DFT results

reaction Ru(EtCp)(dmpd)* → Ru(cyclo[C(CH2CH3)CCHCHCH])(dmpd)* + H* on Ru(10-15), dmpd: 2,4-dimethylpentadienyl; harmonic transition-state theory on RPBE//rev-vdW-DF2 (remark: an adsorbate's ring lies on the surface, and has nearly left its metal; the barrier may be far too high, as the path may not begin at the reactant's lowest pose; no saddle, as the path falls straight to the products); 300 °C reverse rate constant per site at unit coverages, log10(k/s⁻¹): -0.2
reaction TaH3Cp2* → TaH3(Cp)* + (Cp)* on N-terminated ε-TaN(10-11); harmonic transition-state theory on r2SCAN+rVV10//rev-vdW-DF2 (remark: the same calculation in rev-vdW-DF2 missed its lab check on barriers; it probably has a faster way to split); 300 °C reverse rate constant per site at unit coverages, log10(k/s⁻¹): -9.9; log10 of the reaction probability per gas-surface collision at 300 °C: 0.0
HCl* to Cl* + H* step over Si-terminated NbSi2(10-12) pre-covered by O at 13.7 per nm², supercell area of 1.53 nm²; harmonic transition-state theory on RPBE//rev-vdW-DF2 (remark: the surface itself rearranges; the layer rearranges into a lower form than its reference; the layer has a lower arrangement that the search missed; counts from the reactant's rearranged layer; the top may be too high, as its layer is in a higher form than the reactant's; may include a further rebuilding of the surface; a lower path, on which other bonds change too, may exist; no saddle, as the path falls straight to the products); 300 °C reverse rate constant per site at unit coverages, log10(k/s⁻¹): -6.4
Mo(C6H6)(ads) → Mo(ads) + C6H6(ads) on Mo(321); harmonic transition-state theory on optB88-vdW//rev-vdW-DF2 (remark: the same calculation in rev-vdW-DF2 missed its lab check on barriers); 300 °C reverse rate constant per site at unit coverages, log10(k/s⁻¹): 10.5